* Li4Mg3O5 (lithium magnesium oxide) (space group R-3m): DD-r2SCANH bandgap difference (lowest direct − fundamental, DD-r2SCANH) 0.00 eV